DFT results

PBEsol predicts that Ru2NiSn3 (Cmmm) (on the lattice of Fe2NiSn3) has a magnetic moment of 0.14 μB per atom.